Computed values

crystal & space group & case & functional & QP gap E$_{g}$ from r2SCAN-based G0W0 [eV] & smallest same-spin direct gap from G0W0 on top of r²SCAN [eV] & spin splitting of the conduction band edge (r2SCAN+G0W0) [eV] & exchange splitting of the valence band maximum from G₀W₀ on top of r²SCAN [eV] \\
\hline
CrISe & Pmmn & start: r²SCAN & G₀W₀@r2SCAN & 1.26 & 1.27 & 1.24 & 0.20 \\